First-principles data

formula; space group; case; theory; remark; result
α-cristobalite SiO2(101) with 4.9 single silanols per nm²; -; "reaction O-InCl2* + Sb(SiMe3)3 → O-InCl(Sb(SiMe3)2)* + SiMe3Cl (ligand swap with a co-reactant; following O-H* + InCl3 → O-InCl2* + HCl; the grafted In is bonded to one O and one OH of the surface), 1.63 nm² cell"; rev-vdW-DF2//r2SCAN+rVV10; not checked against measurements; "activation barrier (from the adsorbed state) 1.01 eV; transition-state energy (relative to the separated reactants) -0.46 eV; reverse barrier (from the adsorbed products) 1.41 eV"
proton-transfer transition state of the gas-phase ligand exchange MoBr4 + (CH3)2NNH2 → Mo(CH3N(CH3)NH)Br3 + HBr; -; triplet path; ωB97X-D3(BJ); -; "magnitude of the imaginary frequency 247 cm-1; total Hirshfeld charge on the first reactant's atoms -0.22 e; net spin population on the first reactant's atoms 1.95"
freestanding anatase-phase (I41/amd) TiO2 nanosheet with (101) faces and 6 cation layers; -; 2×1 cell, bare, doped with 2 Sc for Ti and 1 O vacancy per 39 Å² cell, dopants in the outermost cation layer; r2SCAN+rVV10; "not checked against measurements; the k-mesh can miss a band edge"; "ionisation energy (face near the dopants) 6.99 eV; ionisation energy (far face) 7.64 eV; electron affinity (face near the dopants) 4.40 eV; electron affinity (far face) 5.05 eV; computed band gap (counting any surface states) 2.59 eV"
wurtzite AlN; -; (Ca_Al–B_Al) defect complex, charge +1, C1 symmetry, local vibrational mode: the highest of 2, mainly a stretch of N-B; PBEsol at r2SCAN's lattice; -; harmonic wavenumber 1109 cm-1
hexagonal La2O3; P-3m1; Al on La's site next to Si on La's site, charge -1, C1 symmetry, local vibrational mode: the 3rd highest of 7, mainly a stretch of O-Si; r2SCAN; the structure may be metastable in r2SCAN; "share of the mode's kinetic energy (on an O 1.72 Å from the defect's Si) 0.53; share of the mode's kinetic energy (on the defect's Si) 0.31; share of the mode's kinetic energy (on an O 1.71 Å from the defect's Si) 0.04; share of the mode's kinetic energy (on an O 1.78 Å from the defect's Si) 0.03; angle of the motion from the c axis (for the defect's Si) 46 degrees"
diamond cubic Si; #227; (Li_i–Pt_Si) defect complex, charge 0, spin 1/2, about C1 symmetry, nucleus: Si with 4 Si at 2.35 to 2.36 Å, 3.86 Å from the atom with the most spin, mean of 2 alike; DD-PBE0 on HSE06 geometries; the ground state is unsure; net spin on the atom (in its Voronoi cell) 0.033 electrons
Pca2_1 ZrO2 (001) slab in vacuum (6 cation layers); -; polar axis c, 1×2 cell, with 2 × (OH⁻ added on the positive face and H⁺ added on the negative face), doped with 1 Nb for Zr and 1 N for O per 53 Å² cell, dopants in the outermost cation layer at the polarization's positive face; LDA on r2SCAN+rVV10 geometries; "the same calculation in r2SCAN+rVV10 missed its lab check; includes a lasting rearrangement of the host"; segregation energy from the film's middle (negative if favorable) -1.095 eV per Nb
the reaction SiH3N(CH3)2* → N(CH3)2* + SiH3* on Si-terminated MnP-type RhSi(011) (axes b < a < c) precovered with 3.8 CH2CHCH2 per nm²; -; 1.58 nm² cell; r2SCAN+rVV10//rev-vdW-DF2; "the same calculation in rev-vdW-DF2 missed its lab check on clean surfaces' barriers; the layer has a lower arrangement that the search missed; the layer rearranges into a higher form than its reference, and a lower one may exist; only an estimate, as no saddle converged"; energy of the transition state less that on the clean surface, both relative to the gas 0.49 eV
cubic Y2O3; #206; point defect Cl_O, charge 0, spin 1/2, about C1 symmetry, nucleus: Y with 6 O at 2.24 to 2.38 Å, 3.65 Å from the atom with the most spin; r2SCAN on HSE06 geometries; -; net spin on the atom (in its Voronoi cell) 0.109 electrons
reaction Ti(C6H6)* → Ti* + C6H6* on Si/Ti-terminated C54-TiSi2(131) (axes a < b < c); -; -; harmonic transition-state theory on RPBE//rev-vdW-DF2; "a much lower path may exist; only an estimate, as no saddle converged"; "log10 of the forward rate constant in s⁻¹ (200 °C) -2.1; log10 of the forward rate constant in s⁻¹ (300 °C) 0.6; log10 of the forward rate constant in s⁻¹ (400 °C) 2.6; log10 of the backward rate constant in s⁻¹ (300 °C, per site at unit coverages) 11.7"
gaseous Al(OH)(Me-amd)2; -; name: bis(N,N'-dimethylacetamidinato)(hydroxo)aluminium; binary-encounter-Bethe (BEB) theory on G0W0 levels//ωB97X-D3(BJ); not checked against measurements; electron energy at the peak of the ionization cross section 74 eV
amorphous indium gallium zinc oxide with an atomic ratio of In:Ga:Zn = 2:3:1; -; Ga atom (bonded to 4 O at 1.84 to 1.88 Å), defect-free, quenched sample 4; r2SCAN; "such values missed their lab check; a learned potential made the glass"; "quadrupole coupling C_Q of ⁷¹Ga 11.3 MHz; field-gradient asymmetry η 0.11"
In at the Σ9 (111)/(-1-15) asymmetric [1-10] tilt boundary of an fcc Cu bicrystal; -; one solute atom per 1.00 nm²; RPBE; only its sign in r2SCAN was checked against measurements; Rice-Wang change in the work of separation per solute atom (negative if embrittling) (solute at its most stable site on either fracture surface) -0.51 eV
SiFCH3(ads) → CH3(ads) + SiF(ads) on Pt(111); -; -; optB88-vdW//rev-vdW-DF2; the same calculation in rev-vdW-DF2 missed its lab check; activation barrier from the adsorbed reactant 0.65 eV
aqueous-phase Si–As bond cleavage of SiF3–AsH2 by the HF2⁻ anion (cluster model of Si doped with As); -; 3 further explicit waters, etchant at 1 mol/L, associative path; ωB97M-V/C-PCM//B3LYP-D4; this method missed its lab check; "Gibbs energy of the first intermediate relative to the separated reactants (adduct, 25 °C) -10.5 kJ/mol; Gibbs energy of the second transition state relative to the separated reactants (Si-F forms and H transfer, 25 °C) 7.0 kJ/mol; Gibbs energy of the second intermediate relative to the separated reactants (adduct, 25 °C) -3.3 kJ/mol; Gibbs energy of the third transition state relative to the separated reactants (Si-As breaks and 2 H transfers, 25 °C) 5.5 kJ/mol; Gibbs energy of the product complex relative to the separated reactants (25 °C) -121.2 kJ/mol"
HfN; #225; unsupported (110) film with a thickness of 1.12 nm, made, 7 atomic layers, 300 K, current along [001]; PBEsol on rescaled r2SCAN geometries; not checked against measurements; "ballistic conductance per width 11.8 G₀/nm; ballistic conductance per cross-sectional area 0.822 ×10¹⁵ S/m²; ratio to the bulk's ballistic conductance per area 0.762; ratio to the bulk's conductivity (at the same constant relaxation time) 0.522; share of the ballistic conductance in the majority spin channel 52 %"
6-layer stack of BN in Ab Ca Ab Bc Ca Ab stacking; -; sites lettered from the bottom, anions in capitals; LDA; not checked against measurements; "lattice constant (fixed at the lone layer's) 2.489 Å; electrostatic potential step (vacuum above minus below) 443.1 mV; out-of-plane 2D polarization (positive upward) 3.923 pC/m"
HfO2; #29; (H_i–C_O) defect complex, charge +3, at a 3-fold site of O, C1 symmetry, local vibrational mode: the 2nd highest of 5, a bend or wag of H across its bond to C; RPBE at r2SCAN's lattice; -; harmonic wavenumber 1318 cm-1
Al3Hf; #139; unsupported Ø 0.81 nm nanowire with [100] axial orientation, made, D022 structure, 12 atoms per repeat, as Al9Hf3; RPBE on rescaled r2SCAN geometries; functionals differ widely on its moments; largest atomic magnetic moment 0.00 μB
amorphous indium-gallium oxide (1:1 In:Ga); -; "Ga atom (with a share of the trapped electrons; neighbours O at 1.87, 2.08 and 2.11 Å; nearest metal In at 2.96 Å; 3.32 Å from the defect) at an O vacancy holding one H (charge -1; as H on metal; the missing O was bonded to 3 In and 1 Ga; nearest metals Ga at 1.9 Å, In at 2.4 Å, In at 2.6 Å, In at 2.7 Å and In at 3.1 Å)"; LAK on r2SCAN geometries; "such values missed their lab check; a learned potential made the glass; it may ionize in a larger cell; metals trap two of the electrons, and in HSE06 such forms are almost never as stable as charge +1; includes a lasting rearrangement of the glass"; "quadrupole coupling C_Q of ⁷¹Ga -31.2 MHz; field-gradient asymmetry η 0.68"
ZnTe; #216; (V_Zn–P_Te) defect complex, in its lowest form at each charge; HSE06; "the pair may not be bound; not checked against measurements"; "relaxation volume (charge -3, Fermi level at the valence band top) -29.8 Å³; relaxation volume (charge -3, Fermi level at the conduction band bottom) -82.3 Å³; slope of the formation energy with tensile biaxial strain in the (001) plane (charge -3, Fermi level at the valence band top) 82 meV/%; slope of the formation energy with tensile strain under uniaxial stress along [110] (charge -3, Fermi level at the valence band top, minimum over orientations) 37 meV/%; slope of the formation energy with tensile strain under uniaxial stress along [110] (charge -3, Fermi level at the valence band top, maximum over orientations) 44 meV/%"
atomic Cl adsorbed on Al-terminated Al3Ta(110) precovered with 8.6 Cl per nm²; -; 1.4 nm² cell; RPBE//rev-vdW-DF2; "the same calculation in rev-vdW-DF2 missed its lab check on clean surfaces; the surface itself rearranges; an adsorbed state may be short-lived; the layer has a lower arrangement that the search missed; may include a further rebuilding of the surface"; adsorption energy (negative if bound) -2.41 eV
CuAu-ordered GaAlAs2; -; point defect Fe_Al, an ordered alloy; r2SCAN; -; "distance from the Fe atom to its nearest neighbour, As (charge 0) 2.42 Å; displacement of the Fe atom from the lattice site (charge 0) 0.01 Å; distance from the Fe atom to its nearest neighbour, As (charge -1) 2.42 Å; displacement of the Fe atom from the lattice site (charge -1) 0.01 Å"
monoclinic ZrO2; -; (H_i–Y_Zr) defect complex, charge -1, spin 1/2, about C1 symmetry, nucleus: H with 1 O at 0.98 Å and 1 Zr at 2.35 Å, part of the defect, 2.35 Å from the atom with the most spin; DD-PBE0 on HSE06 geometries; this charge is never the stable one; "isotropic ¹H hyperfine coupling a 7.59 MHz; axial ¹H hyperfine coupling b (A∥ = a + 2b) 2.37 MHz; net spin on the atom (in its Voronoi cell) 0.011 electrons"
bare 4H-SiC(11-20); -; etch step Cl2(g) → 2 Cl (each on 1 Si) (Cl2 breaking its Cl-Cl bond), 1.07 nm² cell; r2SCAN+rVV10; the saddle may be that of another motion; "Cl-Cl distance at the transition state (a bond that the reaction breaks) 2.19 Å; lower bound on the transition state's imaginary frequency 42 cm-1"
Mg-alloyed rock-salt BaO containing 2 Mg in place of Ba per 16 formula units; -; one quasi-random cell, stress-free, space group Cm, pseudocubic axes a ≤ b ≤ c; PBEsol; "not checked against measurements; includes local shifts around the defects"; "mean polar displacement of Ba along a 0.088 Å; mean polar displacement of Ba along b 0.088 Å; mean polar displacement of Ba along c 0.132 Å"
antipolar orthorhombic (Pbca) HfO2 with Gd on 12.5% of the cation sites and compensating vacancies on 3.12% of the O sites; -; clamped to the polar phase's (111) plane at +2% biaxial strain, in its own lowest orientation, one quasi-random Hf28Gd4O62 cell; PBEsol; not checked against measurements; energy relative to the polar Pca21 film -10.2 meV per formula unit
surface dissociation step C2H4(ad) → 2 CH2(ad) on rhodium(100); -; -; RPBE//rev-vdW-DF2; not checked against measurements; reaction energy (each species adsorbed separately) 0.47 eV
unsaturated bond on a Si atom bonded to three other Si atoms, close to the interface of HfO2 on Si(001); -; 0.7 Å into the Si from interface 2, the lower (001) face of Si against HfO2, total charge 0, reaction: Si-Cl + H2O → Si-OH + HCl; HSE06; "one path at one site in one model; an end point may not be fully relaxed; the path dips below its end; not checked against measurements"; energy of the final state relative to the neutral passivated site alone and H2O in the gas 0.32 eV
amorphous indium-zinc oxide (1:5 In:Zn); -; "Zn atom (bonded to 4 O; 3.95 Å from the defect) at interstitial H (charge -1; as H on metal; nearest metals Zn at 1.6 Å, In at 1.9 Å, Zn at 2.2 Å, Zn at 3.1 Å and In at 3.2 Å)"; HSE06 on r2SCAN geometries; "such values missed their lab check; a learned potential made the glass; usually not the lowest form at this charge; includes a lasting rearrangement of the glass; the sign means little, as η is near 1"; quadrupole coupling C_Q of ⁶⁷Zn 23.2 MHz
monoclinic (P21/c) HfO2 with Y on 12.5% of the cation sites and compensating vacancies on 3.12% of the O sites; -; clamped to the polar phase's (001) plane at -2% biaxial strain, in its own lowest orientation, one quasi-random Hf28Y4O62 cell; HSE06 on r2SCAN+rVV10 geometries; not checked against measurements; energy relative to the polar Pca21 film -23.0 meV per formula unit
adsorbate-free Ge(100) with buckled Ge-Ge dimers in a p(2×2) arrangement; -; "Cl atom (in Cl2Ge; bonded to Ge, and to Ge of the surface; one of 2 alike) of reacted GeCl4 (split into Cl2Ge (on Ge) and 2 × Cl (on Ge)), coverage 0.78 per nm²"; r2SCAN+rVV10; other products may be lower; "bond length Cl-Ge 2.44 Å; bond length Cl-Ge (to the surface) 2.44 Å; height above the adsorbate-free surface's top heavy atom 1.8 Å"